{"formula": "triclinic Mo6Fe4Mg3O24", "sg": "P-1", "xc": "HSE06", "computed band gap [eV]": 1.92}
{"formula": "tetragonal NiFe3", "sg": "I4/mmm", "xc": "r2SCAN", "states at the Fermi level per eV per atom of its element (Fe 3d)": 0.63, "states at the Fermi level per eV per atom of its element (Ni 3d)": 0.60}
{"formula": "tetragonal SnPdNiLaSb", "sg": "P4/nmm", "xc": "r2SCAN", "density [g/cm³]": 8.43}
{"formula": "rhombohedral MnOHF", "sg": "R3m", "xc": "r2SCAN+U+rVV10", "nearest neighbours (O–H) [Å]": 0.98, "nearest neighbours (H–F) [Å]": 1.71, "nearest neighbours (Mn–O) [Å]": 2.11}
{"formula": "cubic CoFeVSi", "sg": "F-43m", "xc": "r2SCAN", "bulk modulus [GPa]": 241}
{"formula": "orthorhombic Y3GeS2", "sg": "Immm", "xc": "r2SCAN", "shear modulus [GPa]": 58.1, "Young's modulus [GPa]": 142, "Poisson ratio": 0.22, "density [g/cm³]": 4.91, "hydrostatic bulk modulus [GPa]": 84.5, "universal anisotropy index": 0.60}
{"formula": "hexagonal PtBaSb", "sg": "P6_3/mmc", "xc": "r2SCAN+rVV10", "plasma frequency [eV]": 4.30, "rms Fermi velocity [×10⁵ m/s]": 4.60, "resistivity times mean free path [×10⁻¹⁶ Ω m²]": 16.2, "lowest plasma frequency [eV]": 1.18, "highest plasma frequency [eV]": 5.20, "resistivity times mean free path along best axis [×10⁻¹⁶ Ω m²]": 11.4}
{"formula": "orthorhombic BaTlBr3", "sg": "Cmcm", "xc": "r2SCAN+rVV10 shifted to the HSE06 gap", "onset of direct absorption at 1 per μm [eV]": 4.73, "computed onset above band gap [eV]": 0.30, "onset of direct absorption at 10 per μm [eV]": 5.22, "direct absorption at 589 nm [per μm]": 0.00, "efficiency of an ideal solar cell 0.5 μm thick by direct absorption [%]": 0.0}
{"formula": "orthorhombic Tl2HF3", "sg": "Immm", "xc": "r2SCAN+rVV10", "mean Bader basin volume (Tl) [Å³]": 29.4, "mean Bader basin volume (H) [Å³]": 0.9, "mean Bader basin volume (F) [Å³]": 15.9}
{"formula": "monoclinic UCrBaO6", "sg": "C2", "xc": "r2SCAN+U", "mean electron effective mass [m_e]": 5.50}
{"formula": "rhombohedral IrMg2H7", "sg": "R-3m", "xc": "r2SCAN", "hole mass (in the ab plane) [m_e]": 2.5, "hole mass (along c) [m_e]": 1.6}
{"formula": "trigonal Ni2RaF6", "sg": "P-31m", "xc": "r2SCAN+U", "nearest neighbours (Ni–F) [Å]": 2.01, "nearest neighbours (Ra–F) [Å]": 2.68}
{"formula": "trigonal CeLaCs2Se4", "sg": "P-3m1", "xc": "r2SCAN+rVV10", "quadrupole coupling size (La) [MHz]": 20.4, "highest NQR line (La) [MHz]": 4.37}
{"formula": "orthorhombic CoMn3V4", "sg": "Pmmm", "xc": "r2SCAN", "plasma frequency [eV]": 3.53, "rms Fermi velocity [×10⁵ m/s]": 3.38, "resistivity times mean free path [×10⁻¹⁶ Ω m²]": 15.0, "lowest plasma frequency [eV]": 3.19, "highest plasma frequency [eV]": 4.01, "resistivity times mean free path along best axis [×10⁻¹⁶ Ω m²]": 11.8}
{"formula": "monoclinic SnGaPt2", "sg": "P2_1/m", "xc": "r2SCAN", "interband ε2 (3 eV)": 11, "interband ε2 (5 eV)": 9.7}
{"formula": "monoclinic CrFe2Se4", "sg": "Cm", "xc": "r2SCAN", "electron density of states mass [m_e]": 5.7, "effective density of conduction states at 300 K [per cm³]": 3.4e+20, "distance to the next conduction band of its spin [eV]": 0.09, "hole mass [m_e]": 1.1, "hole density of states mass [m_e]": 1.7, "effective density of valence states at 300 K [per cm³]": 5.3e+19}
{"formula": "rhombohedral Zn2P2S6", "sg": "R-3", "xc": "r2SCAN+rVV10", "gap slope with pressure [meV/GPa]": 56.5, "computed gap slope with log volume [eV]": -1.54, "computed least direct gap slope with log volume [eV]": 0.37, "hydrostatic bulk modulus [GPa]": 27.4}
{"formula": "BaCoSiO4", "sg": "P63", "xc": "r2SCAN+U", "electron mass (in the ab plane) [m_e]": 0.70, "electron mass (along c) [m_e]": 0.62}
{"formula": "monoclinic Zn4Rh2Ba3", "sg": "C2/m", "xc": "r2SCAN", "mean Bader basin volume (Ba) [Å³]": 29.0, "mean Bader basin volume (Rh) [Å³]": 28.1, "mean Bader basin volume (Zn) [Å³]": 22.8}
{"formula": "Co2CrS4", "sg": "Imma", "xc": "r2SCAN", "mean Bader basin volume (Co) [Å³]": 11.1, "mean Bader basin volume (Cr) [Å³]": 9.3, "mean Bader basin volume (S) [Å³]": 20.6}
{"formula": "hexagonal RbGaH2P2O6", "sg": "P6_3mc", "xc": "r2SCAN shifted to the HSE06 gap", "refractive index at 589 nm (across c)": 1.62, "refractive index at 589 nm (along c)": 1.60}
{"formula": "Mg2CdSb2", "sg": "P3m1", "xc": "r2SCAN+rVV10", "electron density of states mass [m_e]": 0.63, "effective density of conduction states at 300 K [per cm³]": 1.2e+19, "distance to the next conduction band [eV]": 1.38, "hole mass [m_e]": 0.43, "hole density of states mass [m_e]": 0.93, "effective density of valence states at 300 K [per cm³]": 2.2e+19}
{"formula": "tetragonal SnGa3Rh4", "sg": "I4/mmm", "case": "119Sn Mössbauer resonance", "xc": "r2SCAN", "isomer shift against CaSnO3 or SnO2 (Sn) [mm/s]": 1.34, "quadrupole splitting (Sn) [mm/s]": 0.75, "field gradient Vzz (Sn) [×10²¹ V/m²]": -9.00, "field gradient's asymmetry (Sn)": 0.00}
{"formula": "C2H2BF3IN", "sg": "P21/c", "xc": "r2SCAN+rVV10", "electrons per atom (filled shells, C 2p)": 2.6, "band centre from the valence band top (filled shells, C 2p) [eV]": -6.03, "electrons per atom (filled shells, H 1s)": 0.6, "band centre from the valence band top (filled shells, H 1s) [eV]": -6.46, "electrons per atom (filled shells, B 2p)": 0.9, "band centre from the valence band top (filled shells, B 2p) [eV]": -7.85}
{"formula": "Tl3Ca2PaS6", "sg": "C2/m", "xc": "r2SCAN+rVV10", "volume [Å³/atom]": 26.2}
{"formula": "cubic InAgZrSc", "sg": "F-43m", "xc": "r2SCAN", "absorption of a small sphere in water (400 to 700 nm) [μm²/μm³]": 19, "absorption of a small sphere in water (700 to 1350 nm) [μm²/μm³]": 6.7}
{"formula": "monoclinic TaMg2Li3O6", "sg": "C2/m", "xc": "r2SCAN", "field gradient Vzz (Mg) [×10²¹ V/m²]": 0.36, "field gradient's asymmetry (Mg)": 0.32, "quadrupole coupling size (Mg) [MHz]": 1.73, "highest NQR line (Mg) [MHz]": 0.508, "field gradient Vzz (Ta) [×10²¹ V/m²]": 9.45, "field gradient's asymmetry (Ta)": 0.43}
{"formula": "cubic W", "sg": "Pm-3n", "xc": "r2SCAN", "states at Fermi level with spin-orbit coupling [per eV per atom]": 0.32, "cohesive energy with spin-orbit coupling [eV/atom]": 7.50, "experimental value": "W (Im-3m): cohesive energy = 8.8 eV per atom (sublimation energy)"}
{"formula": "Ca2MgSe3", "sg": "Immm", "xc": "r2SCAN", "elastic constant (C44) [GPa]": 31.9, "elastic constant (C55) [GPa]": 40.8, "elastic constant (C66) [GPa]": 32.5}
{"formula": "orthorhombic AuMg2Sr", "sg": "Cmcm", "xc": "r2SCAN", "elastic constant (C11) [GPa]": 63.1, "elastic constant (C12) [GPa]": 28.0, "elastic constant (C13) [GPa]": 36.1, "elastic constant (C22) [GPa]": 50.1, "elastic constant (C23) [GPa]": 20.9, "elastic constant (C33) [GPa]": 70.5}
{"formula": "orthorhombic In3Pd2Y", "sg": "Immm", "xc": "r2SCAN", "permittivity at 633 nm (ε1)": -9.9, "permittivity at 633 nm (ε2)": 22}
{"formula": "orthorhombic Nb2ZrAs", "sg": "Cmcm", "xc": "r2SCAN", "elastic constant (C11) [GPa]": 251, "elastic constant (C12) [GPa]": 107, "elastic constant (C13) [GPa]": 118, "elastic constant (C22) [GPa]": 267, "elastic constant (C23) [GPa]": 105, "elastic constant (C33) [GPa]": 285}